Q: What does r²SCAN+rVV10 give for a neutral Ge atom on Al's site in clean AlN(10-10) surface (A = 1.23 nm² per surface cell)?
A: The mean Ge–host bond length ⟨d⟩ at a site in the outermost atomic layer is 1.90 Å, the d<sub>mean</sub> of the Ge–host bonds, Ge in the 2nd atomic layer is 1.86 Å, the mean distance from Ge in the third atomic layer to its bonded host neighbours is 1.87 Å, the mean length of the Ge atom's bonds to the host (in the fourth atomic layer) is 1.87 Å and the average bond length between a Ge atom in the sixth atomic layer and its host neighbors is 1.87 Å.